Simulation summary

[HSE06 (relaxed in HSE06)] chlorine-on-oxygen substitutional defect in InGaZnO4 (amorphous, low density, 5.24 g/cm³), at an O site originally bonded to Ga at 1.82 Å, In at 2.15 Å, In at 2.19 Å (remark: a learned potential made the glass; not checked against measurements; one site in one model): energy of reaction of ½Cl2 with the oxygen vacancy of charge 0 to give a filled site of charge +1 (Fermi level at the bottom of the conduction band, negative if energetically favourable) = -2.38 eV, energy of reaction of ½Cl2 with the oxygen vacancy of charge +2 to give a filled site of charge +1 (Fermi level at the bottom of the conduction band, negative if energetically favourable) = -3.39 eV